Simulation summary

At the DFT-r2SCAN level, orthorhombic Mg2Pd3Al (space group Cmmm) shows a mean atomic volume of 15 Å³/atom.
At the r²SCAN+U+rVV10 level, V3OF11 (space group P1) shows a mean atomic volume of 12 Å³/atom.
According to r²SCAN+rVV10, trigonal calcium antimonide (Ca3Sb2) (space group P-3m1) has a mean atomic volume of 33 Å³/atom.
At the DFT-r2SCAN level, tetragonal La5AuZn4 (space group P4/mmm) shows a mean atomic volume of 27 Å³/atom.
According to DFT-r2SCAN, Ba5Sr4Mg (space group P4/mmm) has a mean atomic volume of 58 Å³/atom.
According to DFT-r2SCAN, tetragonal ordered Ag3In0.8Ga0.2 (space group P4/mmm) has a mean atomic volume of 18 Å³/atom.
At the DFT-r2SCAN level, orthorhombic Sc2SnSe (space group Pmmn) shows a mean atomic volume of 23 Å³/atom.
At the DFT-r2SCAN level, tetragonal Ag4Al (space group I4/m) shows a mean atomic volume of 17 Å³/atom.
At the r²SCAN+U level, monoclinic K2MnP4O12 (space group Cc) shows a mean atomic volume of 14 Å³/atom.
At the r²SCAN+rVV10 level, monoclinic Cs2K3NpS6 (space group C2/m) shows a mean atomic volume of 32 Å³/atom.
At the DFT-r2SCAN level, tetragonal HfMn2B2 (space group I4/mmm) shows a mean atomic volume of 11 Å³/atom.
At the r²SCAN+rVV10 level, triclinic C9H6Br2Cl2N4O2 (space group P-1) shows a mean atomic volume of 12 Å³/atom.